Computed values

r2SCAN+rVV10 run on α-cristobalite SiO2(101) surface with 4.9 single silanol groups per nm², band of the antisymmetric C-H stretch of CH3 bonded to Si (6 modes per cell) at the reacting site before the step O-SiMe3* + SiCl4 → O-SiCl3* + SiMe3Cl (earlier: SiMe3(NMe2) binds at O-H and loses NMe2 as HNMe2), 1.6 nm² cell (remark: such values missed their lab check in r2SCAN+rVV10) finished: intensity-weighted harmonic frequency ΣI_iω_i/ΣI_i = 3094 cm⁻¹, anharmonic frequency (Morse estimate) = 2968 cm⁻¹, harmonic frequency with H replaced by D = 2288 cm⁻¹